Computed values

amorphous InGaZnO4 (cooled at 270 K/ps), In atom (bonded to 6 O; 2.91 Å from the defect) at interstitial H (charge +1; as a hydroxyl; nearest metals Zn at 2.4 Å, In at 2.6 Å, Ga at 2.6 Å, In at 2.8 Å and In at 2.9 Å) by LAK on r²SCAN geometries (remark: such values missed their lab check, which had only other elements; a learned potential made the glass) -> quadrupole coupling C_Q of ¹¹⁵In -160 MHz